DFT-r2SCAN run on LuTe (P63/mmc) finished: lattice constant a = 4.182 Å, lattice constant c = 14.47 Å, density = 9.174 g/cm³, mean distance to the nearest neighbour = 2.996 Å
DFT-r2SCAN run on Sr2TiPtO6 (I4/m) finished: lattice constant a = 5.539 Å, lattice constant c = 7.934 Å, density = 7.014 g/cm³, mean distance to the nearest neighbour = 2.087 Å
DFT-r2SCAN run on Ba3Lu2O6 (I4/mmm) finished: lattice constant a = 4.307 Å, lattice constant c = 21.43 Å, density = 7.165 g/cm³, mean distance to the nearest neighbour = 2.269 Å
DFT-PBEsol run on YMnCoGe2 (I-4m2) finished: lattice constant a = 3.912 Å, lattice constant c = 10.32 Å, density = 7.319 g/cm³, mean distance to the nearest neighbour = 2.493 Å
DFT-r2SCAN run on Zr6CN5 (C2/m) finished: lattice constant a = 5.644 Å, lattice constant b = 9.779 Å, lattice constant c = 5.649 Å, density = 7.112 g/cm³, mean distance to the nearest neighbour = 2.287 Å, β of the conventional cell = 109.5 °
DFT-HSE06 run on MgV5O12 (C2) finished: lattice constant a = 9.999 Å, lattice constant b = 9.033 Å, lattice constant c = 5.779 Å, density = 3.202 g/cm³, mean distance to the nearest neighbour = 1.714 Å, β of the conventional cell = 110.6 °
DFT-PBEsol run on ZrMnRh2 (P4/mmm) finished: lattice constant a = 4.146 Å, lattice constant c = 3.530 Å, density = 9.633 g/cm³, mean distance to the nearest neighbour = 2.722 Å
r2SCAN+rVV10 run on Ge2Bi2S2Te3 (R3m), (0001) plane strained biaxially by -1.6% finished: lattice constant a = 4.064 Å, lattice constant c = 52.58 Å, density = 6.691 g/cm³, mean distance to the nearest neighbour = 2.814 Å, shortest distance from S to its first shell of neighbours = 2.547 Å, longest distance from S to its first shell of neighbours = 2.716 Å